Computed values

Pt₂SeS [Fmmm, no. 69]; DFT (r2SCAN); mean atomic volume: 20.1 Å³/atom
InGa₃N₄ [Pmm2, no. 25]; hybrid DFT (HSE06); mean atomic volume: 12.3 Å³/atom
Rb₂CsKAg₄S₄ [C2/m, no. 12], -1% biaxial strain in the (100) plane; CHGNet 0.3.0 (machine-learned potential); mean atomic volume: 28.6 Å³/atom
ScAl₃GeO₈ [Cm, no. 8]; DFT (PBEsol); mean atomic volume: 10.7 Å³/atom
InGaSe₂I₂ [Cm, no. 8], -0.75% biaxial strain in the (010) plane; r²SCAN+D3(BJ); mean atomic volume: 33.1 Å³/atom
Sr₆SnSiO₂ [Fm3̄m, no. 225]; DFT (r2SCAN); mean atomic volume: 26.5 Å³/atom
NaLiZnSe2 [Cm]; hybrid DFT (HSE06); mean atomic volume: 21.2 Å³/atom
AlB2N3 [P3m1], at 4.5 GPa; vdW-DF2; mean atomic volume: 7.6 Å³/atom